compound & symmetry & system & theory & median free path (heat carriers) [nm] & median speed (heat carriers) [km/s] & median lifetime (heat carriers) [ps] \\
\hline
CuZn$_{2}$AlS$_{4}$ (copper zinc aluminum sulfide) & I$\bar{4}$2m & T = 300 K & r²SCAN & 270 & 3.0 & 80 \\